Simulation summary

Calculations on antipolar orthorhombic (Pbca) Hf₀.₅Zr₀.₅O₂ doped with 6.25 cat.% Y, charge-compensated by oxygen vacancies on 1.56% of the O sites (coherent with the (111) plane of the polar phase at -3% biaxial strain, in its own most stable orientation, one SQS supercell (Hf₁₅Zr₁₅Y₂O₆₃)) with r²SCAN+rVV10 (remark: not checked against measurements) yield a shortest lattice parameter of the pseudocubic cell of 4.976 Å, a b_pc (a_pc ≤ b_pc ≤ c_pc) of 5.040 Å and a longest edge of the pseudocubic cell of 5.194 Å.
With r²SCAN+rVV10, we obtain for P21/c Hf₀.₅Zr₀.₅O₂ with 9.38% of the cations replaced by Ge (fully relaxed, single Zr₁₅Hf₁₄Ge₃O₆₄ SQS) (remark: not checked against measurements) a shortest lattice parameter of the pseudocubic cell of 5.093 Å, a b_pc (a_pc ≤ b_pc ≤ c_pc) of 5.108 Å and a longest edge of the pseudocubic cell of 5.349 Å.
With r²SCAN+rVV10, we obtain for monoclinic (P21/c) ZrO2 with Sr on 3.12% of the cation sites and W on 3.12% of the cation sites (stress-free, one quasi-random Zr30SrWO64 cell) (remark: not checked against measurements) a shortest lattice parameter of the pseudocubic cell of 5.137 Å, a b_pc (a_pc ≤ b_pc ≤ c_pc) of 5.243 Å and a longest edge of the pseudocubic cell of 5.281 Å.
With GGA-PBEsol, we obtain for t-Hf₀.₅Zr₀.₅O₂ (space group P42/nmc) co-doped with 6.25% La and 6.25% Y on cation sites plus 3.12% compensating V_O per O site (fully relaxed, single Hf₁₄Zr₁₄La₂Y₂O₆₂ SQS) (remark: not checked against measurements) a shortest lattice parameter of the pseudocubic cell of 5.120 Å, a b_pc (a_pc ≤ b_pc ≤ c_pc) of 5.121 Å and a longest edge of the pseudocubic cell of 5.151 Å.